Calculated properties

SiSSe [#14], nanosheet, 3-layer slab by mTASK (remark: doubtful: the cell may not be fully relaxed) → conduction band minimum below the vacuum level 2.2 eV
Sc4GeS2 [P21/m] by DFT-r2SCAN → density of states N(E) averaged over approximately EF ± 0.4 eV 0.593 states/eV per atom
ScZr₉In₂ [#123], Zr_In× defect, supercell of 24 atoms by HISS → density of states N(E) averaged over approximately EF ± 0.4 eV 0.871 states/eV per atom
TaNb₃Se₈ [#160] by vdW-DF2 (remark: doubtful: it includes the strain energy of another functional's geometry) → formation energy referenced to the R3m phases of TaSe₂ and NbSe₂ -6.658 meV per atom
PtPd₅ (010) [#12], slab thickness = 12.4 Å by optB86b-vdW → density of states N(E) averaged over approximately EF ± 0.2 eV 2.234 states/eV per atom
ScInN₂ (100) [#51], slab thickness = 11.3 Å by LAK (remark: doubtful: it includes the strain energy of another functional's geometry) → surface formation energy 2.2 J/m2
MgCuP [P63/mmc], Ga substituting for Mg, 12.5% Ga by DFT-HSE06 → density of states N(E) averaged over approximately EF ± 0.4 eV 0.144 states/eV per atom
InGaAl4Sb4As2 [Cm] by DFT-HSE06 → formation enthalpy -0.3 eV atom⁻¹
SrMg9Pd3 [P-1], neutral Pd vacancy (next to 8 Mg and 2 Pd), 26-atom cell, from the pure elements by DFT-r2SCAN (remark: doubtful: it includes the strain energy of another functional's geometry) → defect formation enthalpy ΔHf 2.5 eV
KAu2PSe4 [I222], neutral Au vacancy, 32-atom cell by DFT-HSE06 → theoretical maximum gap around the Fermi energy 1.725 eV, theoretical energy separation between the highest filled and lowest empty states 0.000 eV
Fe₂PtPdNi₂ (110) [#123], slab thickness = 3.7 Å by EAM (force field) → surface formation energy 2.1 J/m2
Ag2CuPS4 [I-4], (100) surface, 11.1 Å film by HSE03 → conduction band minimum below the vacuum level 3.8 eV